Calculations on Sn substituting for Al in A15 Mo3Al (Pm-3n) (1 in 8) with PET-OMAD-S (machine-learned potential) yield a substitutional energy of 1.0 eV.

With r2SCAN meta-GGA, we obtain for Hf substituting for Nb (Hf_Nb) in Ta2NbMo5 (I4/mmm) (1 of 4 replaced) a substitutional energy of 0.4 eV.

With MACE-MPA-0 (machine-learned potential), we obtain for Br substituting for O (Br_O) (next to 2 Cu) in Ba2CuO3 (Immm) (1 of 15 replaced) a substitutional energy of 2.3 eV.

With MACE-MPA-0 (machine-learned potential), we obtain for O substituting for N (O_N) (next to 6 Ti) in Ti5Hf2C2N5 (P-1) (1 of 10 replaced) a substitutional energy of -1.7 eV.

Calculations on P substituting for C (P_C) (site 3 of 3) in ordered Ge0.75Si0.25C (Cm) (1 of 16 replaced) with SevenNet-l3i5 (machine-learned potential) (remark: doubtful: it relaxed to a cell whose proportions differ from the given one's by over 8%) yield a substitutional energy of -0.9 eV.

Calculations on Cu substituting for Mg (Cu_Mg) (next to 1 S and 3 Se) in ordered Mg0.5Cd0.5S0.5Se0.5 (Cm) (1 of 8 replaced) with BEEF-vdW (remark: doubtful: it includes the strain energy of another functional's geometry) yield a substitutional energy of 2.9 eV.

Calculations on Nb substituting for Cr (Nb_Cr) in L12-ordered CrPt3 (1 of 8 replaced) with DFT (PBEsol) yield a substitutional energy of -1.8 eV.

Calculations on Ca substituting for La (11-fold site) in La5Ni5Cu2 (C2/m) (1 in 15) with HSE06 hybrid DFT yield a substitutional energy of 0.6 eV.

With PET-OMat-S (machine-learned potential), we obtain for Ca substituting for Na in CsNaPH (P3m1) (1 in 9) a substitutional energy of -0.3 eV.

With r2SCAN meta-GGA, we obtain for Ga substituting for Si (Ga_Si) (next to 4 Hf, 2 Si and 3 Zr) in ordered Hf0.5Zr0.5Si (Amm2) (1 of 12 replaced) a substitutional energy of 0.2 eV.

Calculations on P substituting for Se in RbPt2Se3 (R-3m) (1 in 12) with optPBE-vdW (remark: doubtful: it includes the strain energy of another functional's geometry) yield a substitutional energy of 0.6 eV.

Calculations on Cs substituting for Ba (Cs_Ba) in BaTeS3 (Pnma) (1 of 8 replaced) with r²SCAN+rVV10+SOC (remark: doubtful: it includes the strain energy of another functional's geometry) yield a substitutional energy of 3.5 eV.

With SOGGA, we obtain for Bi substituting for Pd (Bi_Pd) (4-fold site) in Co3Pd2CuSe8 (R3m) (1 of 4 replaced) (remark: doubtful: it includes the strain energy of another functional's geometry) a substitutional energy of 1.7 eV.

Calculations on Y substituting for Ba (Y_Ba) in Ba2SrMgO (P4/mmm) (1 of 12 replaced) with r²SCAN+rVV10 yield a substitutional energy of -0.2 eV.

Calculations on Pb substituting for Al (site 1 of 4) in Al (P31m) (1 in 54) with DFT-LDA (remark: doubtful: it includes the strain energy of another functional's geometry) yield a substitutional energy of 1.5 eV.

With r2SCAN meta-GGA, we obtain for Pb substituting for Ag in Ba4AgIn (P4/mmm) (1 in 4) a substitutional energy of -1.6 eV.

Calculations on Sc substituting for Zr (Sc_Zr) (site 1 of 2) in Zr4C2SbS (P-6m2) (1 of 16 replaced) with DFT-LDA (remark: doubtful: it includes the strain energy of another functional's geometry) yield a substitutional energy of 0.0 eV.

With BLYP+D3(BJ), we obtain for Se substituting for S (Se_S) in AgCuS (Cmcm) (1 of 8 replaced) (remark: doubtful: it includes the strain energy of another functional's geometry) a substitutional energy of 0.6 eV.

With r2SCAN meta-GGA, we obtain for Ti substituting for Ni (Ti_Ni) in trirutile-type NiTa2O6 (1 of 4 replaced) a substitutional energy of -3.3 eV.

Calculations on Be substituting for Ga in Ga2S2Te (I41md) (1 in 16) with SevenNet-0 (machine-learned potential) yield a substitutional energy of -0.1 eV.

Calculations on Ta substituting for Ti (Ta_Ti) (next to 8 Ir and 4 Ti) in Ti5MnIr6 (P2/m) (1 of 10 replaced) with PET-OMat-S (machine-learned potential) (remark: not the ground state) yield a substitutional energy of 0.7 eV.

Calculations on Al substituting for Fe (Al_Fe) (next to 4 Fe, 2 Pd and 6 Pt) in Fe5Pt4Pd (P2/m) (1 of 20 replaced) with PET-OMat-S (machine-learned potential) yield a substitutional energy of -1.5 eV.

Calculations on Sn substituting for Zr (Sn_Zr) (8-fold site) in Zr5Ge3 (P63/mcm) (1 of 20 replaced) with SG4 (remark: doubtful: it includes the strain energy of another functional's geometry) yield a substitutional energy of 2.0 eV.

With HSE06 hybrid DFT, we obtain for Ti substituting for Y in YRuCu (C2/m) (1 in 12) a substitutional energy of 0.9 eV.